Calculated properties

hexagonal NiCo3 [No. 194] (at 8 gigapascals) was studied in vdW-DF-cx (remark: doubtful: it includes the strain energy of another functional's geometry), where its enthalpy relative to the P-6m2 structure equals -19.86 meV/atom.